When Se at the Te position (4-fold site) in orthorhombic cesium telluride Cs₂Te₃ [Immm] (1 in 21) is calculated with LDA (remark: doubtful: it includes the strain energy of another functional's geometry), the substitution energy is 1.1 eV. We ran HSE06 on Sn at the Ta position in γ′-TaCo₃ (1 in 8) and found that its substitution energy is 1.4 eV. When Ru at the Mg position in spinel MgV₂O₄ (1 in 4) is calculated with r2SCAN (remark: not the ground state; doubtful: the cells may differ in a second way, such as a distortion that only some of them made, so their differences needn't come from the stated change), the substitution energy is 6.8 eV. When Na at the Sr position in monoclinic strontium silver gold oxide Sr₂AgAuO₄ [C2/m] (1 in 6) is calculated with r2SCAN, the substitution energy is 4.1 eV. When Zn substituting for Mg in MgHfN2 [I41/amd] (1 in 8) is calculated with TPSS (remark: doubtful: it includes the strain energy of another functional's geometry), the substitution energy is 2.3 eV. We ran MACE-MPA-0 (machine-learned potential) on B at the C position (site 1 of 3) in rhombohedral niobium vanadium carbide Nb₂V₂C₃ [R3m] (1 in 12) and found that its substitution energy is 0.2 eV. We ran r2SCAN on Ga at the Zn position in tetragonal Rh-Pt-Zn compound RhPt₃Zn₄ [P4/mmm] (1 in 16) and found that its substitution energy is -0.3 eV. When Sb substituting for Te (next to 1 Ag and 2 In) in AgIn5Te8 [P-42m] (1 in 16) is calculated with AM05 (remark: doubtful: it includes the strain energy of another functional's geometry), the substitution energy is 1.0 eV.